r²SCAN+U gives orthorhombic VFe₃Li₂O₈ (space group Imm2) a largest atomic magnetic moment of 3.81 μB, a spontaneous magnetization of 0.41 T and an energy of the lowest non-ferromagnetic order relative to the ferromagnetic state of -229 meV per magnetic atom. DD-r²SCANH with spin-orbit coupling gives LaHI2 (space group P63/mmc) a DD-r²SCANH direct–fundamental gap difference E_g,dir − E_g of 0.06 eV. r²SCAN+rVV10 gives triclinic FeMgP₈ (space group P-1) a cell volume per atom of 16.4 Å³ per atom. r2SCAN gives orthorhombic NiMgSi (space group Pnma) a K_0 of 117 GPa. r2SCAN predicts that tetragonal Cu₂YGeSi (space group I4mm) has a shear modulus G of 71 GPa and an elastic modulus (E) of 178 GPa. PBE predicts that MgAg2Sn (space group Pmmn) has a ΔH_f of -0.13 eV per atom. a learned potential, which relaxed it where DFT didn't predicts that orthorhombic WTiN₃ (space group Cmcm) has a MLIP-relaxed volume of 9.48 Å³ per atom, a formation energy of the structure optimised solely with a machine-learnt potential of -0.697 eV per atom and an energy above hull (E_hull) from relaxation with only a machine learning interatomic potential of 213 meV/atom. r²SCAN+rVV10 gives tetragonal Zn₈Cs₃Sb₄As₄ (space group P4/mmm) a ΔH_f of -0.33 eV per atom. r2SCAN gives NbRh (space group Pmma) a density ρ of 10.34 g/cm3, an energy relative to competing phases of 25 meV/atom, a cohesive energy E_c of 6.36 eV per atom and a density of states at the Fermi level of 0.90 per eV per atom. PBE predicts that monoclinic CuNi₅B₄ (space group C2/m) has a net spin moment of 0.00 μ_B/atom. r²SCAN+U+V predicts that cubic CrNiKF₆ (space group F-43m) (element: Ni) has an average linear-response Hubbard U (r2SCAN) of 7.24 eV and a metal–ligand ⟨V⟩ (LR, r2SCAN) of 1.32 eV. r2SCAN predicts that Sr2Ca2Mg7N8 (space group P3m1) has a density ρ of 3.48 g/cm3, an energy relative to competing phases of 72 meV/atom and a cohesive energy E_c of 3.89 eV per atom. r2SCAN predicts that hexagonal Mo₃LiS₃ (space group P6₃/m) has a ΔH_f of -0.83 eV per atom. HSEsol predicts that monoclinic caesium germanium chloride (space group Pm) has a theoretical minimum direct energy gap of 4.71 eV, a density ρ of 3.04 g/cm3 and an energy relative to competing phases of 6 meV/atom. In experiments on CsGeCl3 (hexagonal), the density is 3.15 g/cm³ (298 K). r2SCAN gives BiScO3 (space group C2/c) a theoretical electronic band gap of 3.23 eV. r2SCAN predicts that tetragonal Mn₂CoNiSe₄ (space group I-4) has a density ρ of 5.01 g/cm3, a cohesive energy E_c of 3.81 eV per atom and a density of states at the Fermi level of 0.334 per eV per atom.